DFT results

* tetragonal VZnGa2 in I-4m2: r²SCAN log moment slope with log volume 1.07, hydrostatic bulk modulus 120 GPa
* orthorhombic Ni2IrB in Cmcm: r²SCAN log moment slope with log volume 2.83, hydrostatic bulk modulus 270 GPa
* W2Co3Ir3 in Pm: r²SCAN log moment slope with log volume 2.65, hydrostatic bulk modulus 294 GPa
* LaCu3Mn4O12 in Im-3: r²SCAN+U log moment slope with log volume 0.79, hydrostatic bulk modulus 211 GPa